Crystal, Symmetry, System, Method, Remark, Result
4H-silicon carbide, "P63mc, No. 186", "Be-F pair (Be_Si–F_i), 4H host, defect of charge -1 at the Si site having 4 C atoms between 1.89 and 1.90 Å away", r²SCAN, such values missed their lab check, "initial-state contribution to the Si 2p XPS binding-energy shift from the pristine crystal, averaged over 2 atoms 3.1 Å from the defect centre -0.33 eV; initial-state Si 2p core-level binding energy shift relative to the pristine crystal for an atom 3.2 Å from the defect center -0.79 eV; initial-state Si 2p core-level binding energy shift relative to the pristine crystal for an atom 3.3 Å from the defect center -0.67 eV; initial-state C 1s core-level binding energy shift relative to the pristine crystal for an atom 3.3 Å from the defect center -0.20 eV; initial-state Si 2p core-level binding energy shift relative to the pristine crystal for an atom 3.4 Å from the defect center -0.59 eV"
beta-silicon nitride, "P63/m, No. 176", "Hf-Hf pair (Hf_Si–Hf_Si), charge state -2", r²SCAN, such values missed their lab check, initial-state Si 2p core-level binding energy shift relative to the pristine crystal for an atom 4.0 Å from the defect center -0.88 eV; initial-state Si 2p core-level binding energy shift relative to the pristine crystal for an atom 4.1 Å from the defect center -1.49 eV; initial-state N 1s core-level binding energy shift relative to the pristine crystal for an atom 4.2 Å from the defect center -0.50 eV